Within r2SCAN meta-GGA, ScMoAl (Imma, no. 74) is found to have a 3d-projected local density of states at the Fermi level per eV per scandium atom of 0.74, a 4d-projected local density of states at the Fermi level per eV per molybdenum atom of 0.94 and a 3p-projected local density of states at the Fermi level per eV per aluminum atom of 0.16.